formula & system & functional & remark & E$_{ads}$ of the molecule (negative = bound) [eV] \\
\hline
Mo (110), bare & bis(tert-butylimido)bis(dimethylamido)molybdenum adsorbed on a full inhibitor layer of butylphosphonic acid (bound by BuPO3H2 → PC4H10O3* + ½ H2; 5.9 per nm²), less one molecule per cell,, in-plane cell area 1.54 nm² & optB88-vdW//r2SCAN+rVV10 & not checked against measurements; the reference layer relaxed to a lower form & -0.92 \\
amorphous Al$_2$O$_3$ with 7.2×10¹⁴ OH/cm² & tricarbonyl(trimethylenemethane)ruthenium adsorbed on a full inhibitor layer of acetic acid (bound by AcOH + OH* → C2H3O2* + H2O; 5.4 per nm²), less one molecule per cell,, in-plane cell area 1.11 nm² & HSE06-D3(BJ)//r2SCAN+rVV10 & not checked against measurements; one patch of a glass that a learned potential made; the reference layer relaxed to a lower form; the slab has a lower form & -0.61 \\